When KMnW2O8 [C2/c] is calculated with r²SCAN, the free energy of adsorbed OH is 1.17 eV, the overpotential of oxygen evolution is 0.85 V, the free energy of the step from OH to O is 2.08 eV and the distance from 1.6 eV of the free energy of the step from OH to O is 0.48 eV.
When Na5TlCo2Hf2V6O24 [C2] is calculated with r²SCAN, the free energy of adsorbed OH is -1.32 eV, the free energy of the step from OH to O is 0.90 eV and the distance from 1.6 eV of the free energy of the step from OH to O is 0.70 eV.
We ran r2SCAN+U on CaMoO3 [Pnma] and found that its free energy of adsorbed OH is -0.59 eV, its overpotential of oxygen evolution is 1.42 V, its free energy of the step from OH to O is 0.59 eV and its distance from 1.6 eV of the free energy of the step from OH to O is 1.01 eV.
When CrNbMo2O10 [Pmc2_1] is calculated with r2SCAN+U, the free energy of adsorbed OH is 1.15 eV, the overpotential of oxygen evolution is 0.51 V and the free energy of the step from OH to O is 1.09 eV.